Crystal & Symmetry & System & Method & Result \\
\hline
SnPb2TeO4Br2 & Amm2 & -1.2% biaxial strain in the (100) plane & r2SCAN & orientationally averaged effective hole mass (harmonic average) 1.134 m_e; ΔE vs. the undeformed cell 1.832 meV atom⁻¹; half-trace of the in-plane stress tensor (compression negative) -1.235 GPa \\
AgIn4LiSn2Sr2 & Amm2, orthorhombic & - & TM & density of states within about 0.2 eV of the Fermi energy 0.213 states/eV per atom \\